* orthorhombic GeS (space group Pnma): hybrid DFT (HSE06) calculated band gap 1.71 eV; vs experimental value: band gap = 1.6 eV
* Li$_{6}$AlTa$_{24}$Se$_{49}$ (space group Cm, No. 8): r2SCAN+D4 calculated band gap 0.00 eV